HSE06@PBE run on ordered Cs0.5Rb0.5MgF3 (P-6m2, No. 187) finished: calculated VBM–CBM gap = 8.6 eV